Formula; Symmetry; System; Method; Remark; Result
HfAu5Zn4; P4/mmm; Hg replacing Zn (site 1 of 2), 1 out of 16; MACE-MPA-0 (machine-learned potential); -; substitution energy 0.78 eV
SrPbZr3O8; Cm; -; r2SCAN; -; volume 15.6 Å³/atom
cubic K2IrBr6; -; neutral K self-interstitial, 36-atom cell, μi = μi(pure element); MS-B86bl; doubtful: it includes the strain energy of another functional's geometry; defect formation energy -2.11 eV
ScGe2TaO8; I-4m2; -; vdW-DF2; -; volume 12.1 Å³/atom
FrRb2Br3; P-3m1; neutral antisite Fr on the Rb sublattice, 24-atom cell, μi = μi(pure element); N12; -; defect formation energy 0.12 eV
scheelite LuNbO4; -; (001) surface, t_film = 8.1 Å; HISS; -; calculated band gap 6.12 eV
stannite Ag2CdSnS4; -; -; HSE06; -; "calculated widest gap near the Fermi level 1.343 eV; calculated gap between filled and empty levels 1.343 eV"
MgNi2In; P6_3/mmc; (10-10) surface, t_film = 3.7 Å; r2SCAN; -; surface energy 1.68 J/m2
MgAg5Zn; P4/mmm; neutral Mg self-interstitial, 28-atom cell, μi = μi(pure element); MACE-MPA-0 (machine-learned potential); -; defect formation energy -0.87 eV
Na2PbMnCl6; R3; -; DD-RSH-CAM; -; "calculated widest gap near the Fermi level 6.053 eV; calculated gap between filled and empty levels 6.053 eV; largest spin moment on one atom 4.706 μB"
Hf3ZrBi2As2; P3m1; P replacing As (next to 6 Hf), 1 out of 8; HSE06; -; substitution energy -0.79 eV
Sc3Ga4Ge2; P-62m; (10-10) surface, t_film = 5.9 Å; HSE06; -; work function 3.49 eV